Calculated properties

monoclinic Ba2CaGa4MgPt4 (C2/m)
functional: GAM
near-Fermi-level density of states (DOS, window half-width ≈ 0.4 eV): 0.506 states/eV per atom

tetragonal Se3SiY4 (I4/mmm)
functional: DFT-LDA
near-Fermi-level density of states (DOS, window half-width ≈ 0.4 eV): 0.348 states/eV per atom

rhombohedral N6Sc8Zr (R-3), neutral antisite Zr on the Sc sublattice (3-fold site), 30-atom cell
functional: HSE12s
near-Fermi-level density of states (DOS, window half-width ≈ 0.4 eV): 0.316 states/eV per atom

orthorhombic B2MoSc (Amm2), neutral missing Mo atom, 28-atom cell
functional: r²SCAN+SOC
near-Fermi-level density of states (DOS, window half-width ≈ 0.4 eV): 0.472 states/eV per atom

tetragonal Hf4N4Zr (I4/m), neutral missing N atom, 36-atom cell
functional: GGA-PBEsol
near-Fermi-level density of states (DOS, window half-width ≈ 0.4 eV): 0.383 states/eV per atom

monoclinic GeY (C2/c), neutral C at an interstitial site, 32-atom cell
functional: GGA-PBEsol
near-Fermi-level density of states (DOS, window half-width ≈ 0.4 eV): 0.550 states/eV per atom

tetragonal Al4CuNiPt4Ru6 (I4/mmm)
functional: r2SCAN meta-GGA
near-Fermi-level density of states (DOS, window half-width ≈ 0.4 eV): 0.868 states/eV per atom
enthalpy of mixing ΔH_mix from the P4/mmm end members Ru3Pt2NiAl2 and Ru3Pt2CuAl2: -0.063 meV/atom

triclinic Al10CuMo (P-1), neutral antisite Mo on the Al sublattice (next to 9 Al and 3 Mo), 36-atom cell
functional: HSE06 hybrid DFT
near-Fermi-level density of states (DOS, window half-width ≈ 0.4 eV): 0.412 states/eV per atom

HfSb (P213), Nb substituting for Hf, 1 in 16
functional: HSE06 hybrid DFT
near-Fermi-level density of states (DOS, window half-width ≈ 0.4 eV): 0.336 states/eV per atom

trigonal CGe3Si2 (P3m1), neutral antisite Ge on the C sublattice, 54-atom cell
functional: HSE06 hybrid DFT
near-Fermi-level density of states (DOS, window half-width ≈ 0.4 eV): 0.055 states/eV per atom

cubic BaInPt4 (F-43m)
functional: rev-vdW-DF2
remark: doubtful
near-Fermi-level density of states (DOS, window half-width ≈ 0.4 eV): 0.381 states/eV per atom

Ta4W5 (I4/mmm)
functional: HSE06 hybrid DFT
near-Fermi-level density of states (DOS, window half-width ≈ 0.4 eV): 0.576 states/eV per atom

tetragonal Ca4PSn (P4/mmm), substitutional Ga impurity at the Sn site, 1 in 4
functional: HSE06 hybrid DFT
near-Fermi-level density of states (DOS, window half-width ≈ 0.4 eV): 0.309 states/eV per atom

Ca4CdCu3O8 (I4/mmm)
functional: AM05
near-Fermi-level density of states (DOS, window half-width ≈ 0.4 eV): 0.146 states/eV per atom

tetragonal BaGa3In4 (P4/mmm)
functional: r²SCAN+D4+SOC
near-Fermi-level density of states (DOS, window half-width ≈ 0.4 eV): 0.308 states/eV per atom

orthorhombic Cu3GaHf2 (Fmmm), neutral missing Hf atom (next to 8 Cu, 4 Ga and 2 Hf), 36-atom cell
functional: DFT-LDA
near-Fermi-level density of states (DOS, window half-width ≈ 0.4 eV): 0.668 states/eV per atom